Simulation summary

Formula; Case; Method; Remark; Result
a free-standing (100) film of 8 cation layers cut from polar orthorhombic (Pmn21) HfO2; indexed on a 3.4 × 5.1 × 3.8 Å cell, with 3 H2O taken up on each face per 39 Å² cell; one-shot HSE06 on r2SCAN+rVV10 orbitals and geometries; the same calculation in r2SCAN+rVV10 missed its lab check; "surface energy (mean of both faces, relative to the crystal and free H2O at 0 K) 0.0 J/m2; energy change from the bare film (per H2O taken up, negative if favorable) -1.497 eV"
free-standing θ-Al2O3(001) slab (C2/m) with 5 cation layers; pristine surface, indexed using lattice parameters 11.8, 2.9 and 5.6 Å; LDA on r2SCAN+rVV10 geometries; not checked against measurements; "surface energy (mean of both faces) 2.1 J/m2; magnitude of the difference between its faces' vacuum levels 1.66 eV"
a free-standing (110) film of 8 cation layers cut from polar orthorhombic (Pca21) Hf0.5Zr0.5O2; polar axis c, Hf and Zr in alternate planes, with 1 × (O added as a peroxide) on each face per 37 Å² cell; r2SCAN+rVV10; not checked against measurements; "surface energy (mean of both faces, relative to the crystal and free O2 at 0 K) 1.9 J/m2; energy relative to the bulk monoclinic (P21/c) phase and free O2 at 0 K 599.2 meV per cation; energy of the crystal that it was cut from relative to the bulk monoclinic (P21/c) phase 39.3 meV per cation; energy change from the bare film (per O added as a peroxide, taking up O2, negative if favorable) -0.031 eV; magnitude of the difference between its faces' vacuum levels 0.01 eV; change in ionisation energy from the bare film (from the bulk band edge, mean of both faces) 1.24 eV"